Sc5W2AlB8C2 (P-6m2, No. 187), partner: Cu(001) / r2SCAN+rVV10 / work of adhesion to Cu(001) by r2SCAN+rVV10 4.60 J/m²
TiCrB3 (Cmcm), partner: Cu(001) / r2SCAN+rVV10 / work of adhesion to Cu(001) by r2SCAN+rVV10 3.32 J/m²
DyCo2Si2 (I4/mmm, No. 139), partner: Cu(001) / r2SCAN+rVV10 / work of adhesion to Cu(001) by r2SCAN+rVV10 3.00 J/m²